DFT results

[optB88-vdW//rev-vdW-DF2] the reaction CNH2* → NH2* + C* on Si-terminated HfSi(210) (axes b < c < a) (remark: not checked against measurements; the surface itself rearranges): reaction energy (each species adsorbed separately) = -0.06 eV
[r²SCAN+rVV10] Si(100)-(2×1), with one H on each dimer atom, reaction Si-H* + Ge2H6 → Si-GeH3* + GeH4 (ligand exchange on a hydrogen-ended surface; GeH3 = germyl), 1.18 nm² cell (remark: not checked against measurements): adsorption energy before reaction (negative if bound) = -0.36 eV, reaction energy (from the separated reactants to the separated products) = 1.20 eV, reaction energy (from the separated reactants to the separated products, at the best site found) = -0.15 eV, reaction energy (from the separated reactants to the adsorbed products, before desorption) = 1.02 eV, desorption energy of the gaseous product = 0.18 eV
[transition-state theory on rev-vdW-DF2//r²SCAN+rVV10] α-cristobalite SiO2(101) with 4.9 single silanols per nm², reaction O-Cr(acac)2* + H2O → O-Cr(OH)(acac)* + Hacac (co-reactant's ligand exchange; following O-H* + Cr(acac)3 → O-Cr(acac)2* + Hacac; the grafted Cr is bonded to one O and one OH of the surface), 1.63 nm² cell (remark: r2SCAN+rVV10 missed its lab check on barriers; a lower path may exist; the products lie above the transition state; the saddle may be that of another motion): log10 of the rate constant of crossing the barrier in s⁻¹ (from the adsorbed state, 300 °C) = 3.0, log10 of the rate constant of crossing the barrier in s⁻¹ (from the adsorbed state, 400 °C) = 4.5
[DD-PBE0 on HSE06 geometries] ZrSiO4 (space group I41/amd), F on O's site next to interstitial H, charge -1, spin 1/2, about C1 symmetry, nucleus: O with 1 Si at 1.61 Å and 2 Zr at 2.19 Å, 2.19 Å from the atom with the most spin, the lower in isotropic coupling's size of 2 such: isotropic ¹⁷O hyperfine coupling a = 1.66 MHz, axial ¹⁷O hyperfine coupling b (A∥ = a + 2b) = -1.93 MHz, net spin on the atom (in its Voronoi cell) = 0.038 electrons